Computed values

HSE06 ΔSCF on r²SCAN+rVV10 geometries run on aminated monoclinic HfO2(001), with 3.8 bridging NH2 and 3.8 bridging OH per nm², F atom (bonded to 2 Hf of the surface) of reacted WF6 (split into F5H2NW (with NH2 from the slab, on Hf and O) and F (on Hf)), coverage 0.95 per nm² (remark: not checked against measurements; the surface is metastable, as it has a lower form; other products may be lower) finished: ΔBE(F 1s) vs. F bonded to W in WF6(g) = -4.26 eV
all-electron r²SCAN ΔSCF on r²SCAN+rVV10 geometries run on gaseous sulfur hexafluoride (SF6), F atom (bonded to S; one of 6 alike), isolated molecule finished: ΔBE(F 1s) vs. F bonded to H in HF(g) = 0.56 eV
PBEsol ΔSCF on r²SCAN+rVV10 geometries run on clean Co(0001), F atom (bonded to Hf, and to Co of the surface; one of 2 alike) of intact adsorbed HfF4, coverage 1.19 per nm² (remark: not checked against measurements) finished: F 1s binding energy shift relative to F bonded to Hf in gas-phase HfF4 (work function of the adsorbate-free surface added) = -3.38 eV
r²SCAN ΔSCF on r²SCAN+rVV10 geometries run on clean (0001) surface of β-Si3N4, F atom (bonded to Si of the surface) of reacted hexafluorobutadiene (split into C2F3 (on N and Si), C2F2 (on N and Si) and F (on Si)), coverage 0.67 per nm² (remark: not checked against measurements; the surface is metastable, as it has a lower form; other products may be lower) finished: F 1s core-level shift vs. gas-phase C4F6 (F bonded to C, F–C bond length 1.31 Å) = -3.25 eV, initial-state part of the F 1s shift (relative to F bonded to C in gaseous C4F6, F-C 1.31 Å) = -2.03 eV, final-state (screening) part of the F 1s shift (relative to F bonded to C in gaseous C4F6, F-C 1.31 Å) = -1.22 eV